Formula  Space group  Functional  Result
C$_3$H$_3$LiMnO$_6$  P2$_1$3, no. 198  r²SCAN+U+rVV10  theoretical min. direct gap 3.68 eV
RbHg$_2$VBr$_8$  P$\bar{1}$, no. 2  r²SCAN+rVV10  theoretical min. direct gap 0.91 eV; theoretical band gap including spin-orbit coupling 0.89 eV
HfNbO4  I41md, #109  GW (G₀W₀@HSE06)  theoretical min. direct gap 2.11 eV; theoretical band gap including spin-orbit coupling 2.07 eV; quasiparticle residue at the top of the valence band 0.79; Z factor at the conduction band edge 0.80
Rb$_2$PbU$_3$S$_8$  R3m, no. 160  HSE06  theoretical min. direct gap 2.18 eV
BaBr2F8  I-4  HSE06  theoretical min. direct gap 5.24 eV; theoretical band gap including spin-orbit coupling 5.19 eV
RbAtBr$_4$  C2/c, no. 15  HSE06  theoretical min. direct gap 2.81 eV; theoretical band gap including spin-orbit coupling 2.58 eV; theoretical spin-orbit-corrected direct band-gap energy 2.65 eV
LiTiON  Pmmn, no. 59  HSE06  theoretical min. direct gap 2.23 eV; theoretical band gap including spin-orbit coupling 2.23 eV
Rb2ReO2F4  C2/m  HSE06  theoretical min. direct gap 3.40 eV
Ba$_3$Sr$_3$Sb$_2$P$_4$  P$\bar{6}$2m, no. 189  HSE06  theoretical min. direct gap 1.36 eV; theoretical band gap including spin-orbit coupling 0.83 eV; theoretical spin-orbit-corrected direct band-gap energy 1.34 eV
Ba$_2$PuOsO$_6$  Fm$\bar{3}$m, no. 225  HSE06  theoretical min. direct gap 0.33 eV
Cs$_3$Sr$_2$PaSe$_6$  C2/m, no. 12  HSE06  theoretical min. direct gap 2.99 eV; theoretical band gap including spin-orbit coupling 2.82 eV; theoretical spin-orbit-corrected direct band-gap energy 2.85 eV
C$_3$H$_6$Cl$_4$N$_3$O$_2$P$_3$  Cmc2$_1$, no. 36  HSE06  theoretical min. direct gap 5.77 eV; theoretical band gap including spin-orbit coupling 5.77 eV
LiPdH2F8  P-1  r²SCAN+rVV10  theoretical min. direct gap 0.25 eV
C6H7ClINO4  P-1  HSE06  theoretical min. direct gap 4.70 eV; theoretical band gap including spin-orbit coupling 4.47 eV; theoretical spin-orbit-corrected direct band-gap energy 4.56 eV
KIn$_2$TiBr$_6$  P$\bar{1}$, no. 2  HSE06  theoretical min. direct gap 2.43 eV
SrTe$_2$  Pnma, no. 62  HSE06  theoretical min. direct gap 1.06 eV; theoretical band gap including spin-orbit coupling 0.79 eV; theoretical spin-orbit-corrected direct band-gap energy 0.81 eV